Computed values

[HSE06] ScSi in Pnma: density of states within about 0.2 eV of the Fermi level = 0.337 states/eV per atom